With RPBE//rev-vdW-DF2, we obtain for Mo(CH₂CHCHCH₂)₃(ads) → Mo(CH₂CHCHCH₂)₂(CH₂CHCCH₂)(ads) + H(ads) on Mo(110) at a H precoverage of 11.4 nm⁻² (1.75 nm² cell) an apparent activation energy relative to the gas-phase reactant of 0.73 eV.

Calculations on the reaction N2H4* → 2 NH2* on Ru(10-15) precovered with 1.8 PhEt per nm² (1.69 nm² cell, PhEt: ethylbenzene) with r²SCAN+rVV10//rev-vdW-DF2 (remark: the same calculation in rev-vdW-DF2 missed its lab check on clean surfaces' barriers; any barrier to entering the layer is left out) yield an apparent activation energy relative to the gas-phase reactant of -1.17 eV.

Calculations on the reaction (CH3)2NNH2* → CH3N(CH2)NH2* + H* on Ir(111) precovered with 1.9 (EtCp) per nm² (1.61 nm² cell) with r²SCAN+rVV10//rev-vdW-DF2 (remark: the same calculation in rev-vdW-DF2 missed its lab check on clean surfaces' barriers; any barrier to entering the layer is left out) yield an apparent activation energy relative to the gas-phase reactant of -0.76 eV.

With optB88-vdW//rev-vdW-DF2, we obtain for the reaction Rh(cod)(Cp)* → Rh(cod)* + (Cp)* on Rh(211) precovered with 7.3 CO per nm² (1.78 nm² cell, cod: 1,5-cyclooctadiene) (remark: the same calculation in rev-vdW-DF2 missed its lab check on clean surfaces' barriers) an apparent activation energy relative to the gas-phase reactant of -1.81 eV and a TS energy shift, covered minus clean surface, gas-referenced of 1.07 eV.